| Crystal | Space group | Case | Theory | Result |
|---|---|---|---|---|
| CsLiTeBr4Cl2 | C2 | at 2 GPa | r2SCAN meta-GGA | average volume per atom 32.6 Å3/atom |
| ordered Ta$_{0.25}$Nb$_{0.75}$P$_2$ | No. 1 | +3.6% biaxial strain in the (001) plane, other dimensions held | GGA-PBEsol | E$_{strain}$ 46.28 meV per atom; mean in-plane stress σ$_∥$ (positive = tensile) 12.23 GPa |